Calculated properties

| crystal | space group | system | theory | result |
|---|---|---|---|---|
| Ti3NbO8 | C2/m, no. 12 | (001) biaxial strain, ε = -2.4% | GGA-PBE | magnetic moment per atom 0.00 Bohr magnetons per atom |
| In4PAs2Sb | Pmm2, no. 25 | - | MACE-MPA-0 (machine-learned potential) | heat of formation -0.19 eV per atom |